First-principles data

Crystal & System & Functional & Remark & Result \\
\hline
NH2 adsorbed on Si(111), with one H on each top Si atom & coverage 0.87 per nm², intact & rev-vdW-DF2//r2SCAN+rVV10 & not checked against measurements; at best metastable, as a reacted form is lower in r2SCAN+rVV10; a bond of the surface opens & adsorption energy (negative if bound) -1.34 eV \\
gas-phase reaction e + MoH2Cl3 → MoH2Cl2 + Cl⁺ + 2e & - & ωB97M-V//ωB97X-D3(BJ) & not checked against measurements & thermochemical threshold energy at 0 K 16.20 eV \\
amorphous In-Ga-Zn-O (In:Ga:Zn = 1:3:6) & O atom (bonded to 1 Ga and 3 Zn at 1.91 to 2.11 Å), defect-free, melt-quenched sample 4 & HSE06 on r2SCAN geometries & such values missed their lab check; a learned potential made the glass & quadrupole coupling C_Q of ¹⁷O -2.86 MHz \\
Zn-doped tetragonal (P42/nmc) ZrO2 with Zn on 3.12% of cation sites and compensating vacancies on 1.56% of O sites & polar-phase (001) in-plane lattice, ε_∥ = -2%, this phase in its lowest-energy epitaxial orientation, single quasirandom Zr31ZnO63 supercell & DFT (r2SCAN) & not checked against measurements & mean optical permittivity 5.02 \\
single Au adatom on clean AlN(10-10) & - & r2SCAN+rVV10 & - & distance to the nearest N atom (at its lowest site) 2.21 Å; height above the clean surface's outermost atom (at its lowest site) 1.74 Å; Bader charge (at its lowest site) -0.37 e; magnitude of its Hirshfeld spin moment (at its lowest site) 0.59 μB \\
amorphous Al2O3 film surface with an areal OH density of 7.2/nm² & reaction Mo(CO)6 → Mo(CO)5* + CO at a full inhibitor layer of 1,2,4-triazole (bound by triazole + OH* → C2H2N3* + H2O; 2.7 per nm²), cell footprint 1.11 nm² & r2SCAN+rVV10 & one patch of a glass that a learned potential made; the slab has a lower form & Bader charge of the reacting O atom at the transition state -1.40 e; Bader charge of the reacting Mo atom at the transition state 1.45 e; Bader charge of the reacting C atom at the transition state 1.09 e \\
amorphous SiO2 with 4.1 Si-CH3 per nm² & C atom (in a molecule with no bond to the surface; bonded to 3 H and C; one of 3 alike) of intact adsorbed dicobalt hexacarbonyl tert-butylacetylene, coverage 0.69 per nm² & r2SCAN on r2SCAN+rVV10 geometries & one small patch, and a learned potential made the glass & Bader charge of C (ground state) -0.02 e; Bader charge of C (with the core hole, counting its charge) -1.13 e; adsorbate's gain of Bader electrons with the core hole (which overstates the charge transfer) 0.03; range of the initial-state C 1s shifts over the like atoms (highest less lowest) 0.13 eV \\
amorphous In-Ga-Zn-O (In:Ga:Zn = 4:1:1) & Zn atom (neighbours O at 1.92, 2.07, 2.10 and 2.22 Å; H at 1.76 Å; nearest metal In at 2.78 Å; 1.64 Å from the defect) at an O vacancy holding one H (charge -1; as H on metal; the missing O was bonded to 3 In and 1 Zn; nearest metals Zn at 1.6 Å, In at 2.1 Å, In at 2.2 Å, In at 3.6 Å and In at 3.7 Å) & HSE06 on r2SCAN geometries & such values missed their lab check; a learned potential made the glass; it may ionize in a larger cell; metals trap two of the electrons, and in HSE06 such forms are almost never as stable as charge +1; includes a lasting rearrangement of the glass & quadrupole coupling C_Q of ⁶⁷Zn 32.8 MHz; field-gradient asymmetry η 0.33 \\